First-principles data

compound & space group & method & result \\
\hline
SrRh₂Al₁₀ & Cmcm & r2SCAN & ε″ (interband, 0.5 eV) 52; ε″ (interband, 0.75 eV) 48; ε″ (interband, 1 eV) 38; ε″ (interband, 1.25 eV) 37; ε″ (interband, 1.5 eV) 37; ε″ (interband, 2 eV) 36 \\
Co3Ir & Pm-3m & r2SCAN & ε″ (interband, 3 eV) 18; ε″ (interband, 5 eV) 5.6 \\
Sr₃Pd₂Pt₂Ga₄ & P-3m1 & r2SCAN & ε″ (interband, 0.5 eV) 65; ε″ (interband, 0.75 eV) 18; ε″ (interband, 1 eV) 8.4; ε″ (interband, 1.25 eV) 11; ε″ (interband, 1.5 eV) 15; ε″ (interband, 2 eV) 17 \\
Sb₅Se & Imm2 & r²SCAN+rVV10 & ε″ (interband, 0.5 eV) 101; ε″ (interband, 0.75 eV) 60; ε″ (interband, 1 eV) 74; ε″ (interband, 1.25 eV) 75; ε″ (interband, 1.5 eV) 51; ε″ (interband, 2 eV) 24 \\
Ca₄ZrTa₃N₈ & R-3m & r2SCAN & ε″ (interband, 3 eV) 5.7; ε″ (interband, 5 eV) 2.7 \\
MoRu₆Ga₅ & Immm & r2SCAN & ε″ (interband, 0.5 eV) 53; ε″ (interband, 0.75 eV) 41; ε″ (interband, 1 eV) 31; ε″ (interband, 1.25 eV) 23; ε″ (interband, 1.5 eV) 21; ε″ (interband, 2 eV) 23 \\
CoNiPt & I4mm & r2SCAN & ε″ (interband, 3 eV) 12; ε″ (interband, 5 eV) 5.4 \\
LaSc₅Ir₄ & P4/mmm & r2SCAN & ε″ (interband, 0.5 eV) 84; ε″ (interband, 0.75 eV) 87; ε″ (interband, 1 eV) 61; ε″ (interband, 1.25 eV) 39; ε″ (interband, 1.5 eV) 26; ε″ (interband, 2 eV) 15 \\
Ba₂CuSb₃ & Fmmm & r²SCAN+rVV10 & ε″ (interband, 0.5 eV) 31; ε″ (interband, 0.75 eV) 15; ε″ (interband, 1 eV) 14; ε″ (interband, 1.25 eV) 11; ε″ (interband, 1.5 eV) 11; ε″ (interband, 2 eV) 15 \\
Ce₃Ni₂B₂N₃ & I4/mmm & r2SCAN & ε″ (interband, 0.5 eV) 43; ε″ (interband, 0.75 eV) 31; ε″ (interband, 1 eV) 24; ε″ (interband, 1.25 eV) 18; ε″ (interband, 1.5 eV) 13; ε″ (interband, 2 eV) 11 \\
Ti₅Mn₄Al & P4/mmm & r2SCAN & ε″ (interband, 0.5 eV) 39; ε″ (interband, 0.75 eV) 36; ε″ (interband, 1 eV) 37; ε″ (interband, 1.25 eV) 27; ε″ (interband, 1.5 eV) 25; ε″ (interband, 2 eV) 25 \\
MnCrS4 & C2/m & r²SCAN+rVV10 & ε″ (interband, 3 eV) 11; ε″ (interband, 5 eV) 6.9 \\
MgAg₂ & Cmcm & r2SCAN & ε″ (interband, 0.5 eV) 89; ε″ (interband, 0.75 eV) 36; ε″ (interband, 1 eV) 13; ε″ (interband, 1.25 eV) 5.9; ε″ (interband, 1.5 eV) 3.3; ε″ (interband, 2 eV) 4.2 \\
MoCrMn & Imma & r2SCAN & ε″ (interband, 3 eV) 27; ε″ (interband, 5 eV) 12 \\
Ir₂Cu₃Zn₄ & C2/m & r2SCAN & ε″ (interband, 0.5 eV) 100; ε″ (interband, 0.75 eV) 48; ε″ (interband, 1 eV) 32; ε″ (interband, 1.25 eV) 29; ε″ (interband, 1.5 eV) 25; ε″ (interband, 2 eV) 18 \\
Sc₅Ni₄Ru & P4/mmm & r2SCAN & ε″ (interband, 3 eV) 12; ε″ (interband, 5 eV) 12 \\
Ba₂BiAs & Cmcm & r²SCAN+rVV10 & ε″ (interband, 3 eV) 13; ε″ (interband, 5 eV) 6.4 \\
Y₄ScSe₅ & I4/m & r2SCAN & ε″ (interband, 0.5 eV) 12; ε″ (interband, 0.75 eV) 4.7; ε″ (interband, 1 eV) 3.2; ε″ (interband, 1.25 eV) 2.6; ε″ (interband, 1.5 eV) 2.4; ε″ (interband, 2 eV) 2.1 \\
ordered Zr₀.₅Ti₀.₅Cu₂ & P4/mmm & r2SCAN & ε″ (interband, 3 eV) 13; ε″ (interband, 5 eV) 11 \\
W₂Ru₆B & Fm-3m & r2SCAN & ε″ (interband, 0.5 eV) 42; ε″ (interband, 0.75 eV) 44; ε″ (interband, 1 eV) 40; ε″ (interband, 1.25 eV) 44; ε″ (interband, 1.5 eV) 54; ε″ (interband, 2 eV) 51 \\
Zr₂CSe & R-3m & r2SCAN & ε″ (interband, 3 eV) 9.3; ε″ (interband, 5 eV) 11 \\
La₂IrAgAl & P2₁/m & r2SCAN & ε″ (interband, 3 eV) 13; ε″ (interband, 5 eV) 7.0 \\
CaBi4 & C2/c & r²SCAN+rVV10 & ε″ (interband, 0.5 eV) 37; ε″ (interband, 0.75 eV) 53; ε″ (interband, 1 eV) 54; ε″ (interband, 1.25 eV) 43; ε″ (interband, 1.5 eV) 38; ε″ (interband, 2 eV) 30 \\
perovskite Sc₃AlN & - & r2SCAN & ε″ (interband, 3 eV) 12; ε″ (interband, 5 eV) 5.8 \\